Computed values

| Formula | Symmetry | Functional | Incompressibility [GPa] |
|---|---|---|---|
| MnNi4Ge | C2/m | DFT-PBEsol | 201 |
| PtCo3 | Fmmm | DFT-PBEsol | 244 |
| CaPd4Zn2 | I4/mmm | PET-OMAD-S (machine-learned potential) | 123 |
| Hg2Zn3CdS2Se4 | P1 | Stillinger-Weber (force field) | 66 |